DFT results

1. H interstitial in an amorphous In-W mixed oxide (In:W = 14:1 by moles of metal): DFT-r2SCAN (remark: a learned potential made the glass; the activation energy is too high, to judge by measurements on In-Ga-Zn oxides) standard deviation over samples of the long-range migration barrier from the deepest site, charge +1 0.18 eV
2. H interstitial in an amorphous In-Ge mixed oxide (In:Ge = 5:1 by moles of metal): DD-PBE0 (remark: a learned potential made the glass; the activation energy is too high, to judge by measurements on In-Ga-Zn oxides) standard deviation over samples of the long-range migration barrier from the deepest site, charge +1 0.17 eV